DFT results

Q: What does HSE06 give for Nb$_{3}$Te$_{5}$ in P1?
A: The computed highest occupied to lowest unoccupied eigenvalue gap is 0.000 eV.

Q: What does MS2 give for Se at the N position (next to 1 Ga and 3 In) in GaInN$_{2}$ in R3m (1 in 14)?
A: The computed highest occupied to lowest unoccupied eigenvalue gap is 0.000 eV.

Task: estimate the OFR2 result for a neutral S vacancy (site 3 of 4) in Cr$_{5}$TlS$_{8}$ in C2/m (28-atom cell) (remark: not the ground state).
Answer: computed highest occupied to lowest unoccupied eigenvalue gap 0.000 eV

Task: estimate the r2SCAN+SOC result for Ga$_{2}$Ru$_{3}$La$_{5}$ in I2$_{1}$3.
Answer: computed highest occupied to lowest unoccupied eigenvalue gap 0.000 eV

Q: What does PBEsol give for a neutral Cd vacancy (next to 4 Te) in Cd3Hg3S2Te4 in Pm (24-atom cell)?
A: The computed highest occupied to lowest unoccupied eigenvalue gap is 0.000 eV.

Task: estimate the HSE06 result for Al at the Hg position (next to 2 Se and 2 Te) in Hg$_{4}$SSe$_{2}$Te in Pmm2 (1 in 16).
Answer: computed highest occupied to lowest unoccupied eigenvalue gap 0.000 eV

Q: What does PBEsol give for a neutral P-on-As antisite (next to 4 Nb and 2 Ta) in Ta2Nb4As3P3 in C2 (36-atom cell)?
A: The computed highest occupied to lowest unoccupied eigenvalue gap is 0.000 eV.

Q: What does PBEsol give for Sb substituting for Te (site 2 of 4) in Hg2ZnSTe2 in Cm (1 in 12)?
A: The computed highest occupied to lowest unoccupied eigenvalue gap is 0.000 eV.

Task: estimate the rev-vdW-DF2 result for Hg$_{3}$Cd$_{2}$S$_{3}$Se$_{2}$ in Imm2.
Answer: computed highest occupied to lowest unoccupied eigenvalue gap 0.033 eV

Q: What does optB88-vdW give for Nb substituting for W (site 1 of 3) in W3MoS5Te3 in P3m1 (1 in 9)?
A: The computed highest occupied to lowest unoccupied eigenvalue gap is 0.000 eV.

Task: estimate the HSE06 result for Al at the Ge position (site 2 of 2) in Ge$_{2}$Sb$_{4}$S$_{3}$Te$_{5}$ in Cm (1 in 6) (remark: doubtful: the moment doesn't fit the electron count, so bands are partly filled on this k-mesh).
Answer: computed highest occupied to lowest unoccupied eigenvalue gap 0.000 eV, total spin moment per cell 0.500 Bohr magnetons and largest atomic spin magnetic moment 0.178 Bohr magnetons

Task: estimate the optB86b-vdW result for In at the Cd position in CdSe (cadmium selenide) in Fm$\bar{3}$m (1 in 27).
Answer: computed highest occupied to lowest unoccupied eigenvalue gap 0.000 eV